Simulation summary

formula & symmetry & system & functional & formation energy [eV] \\
\hline
La$_{2}$Ag$_{4}$ZnGa$_{3}$ & P$\bar{4}$m2 & neutral Ga vacancy (4-fold site), 30-atom supercell, referenced to the pure elements & SevenNet-l3i5 (machine-learned potential) & 1.17 \\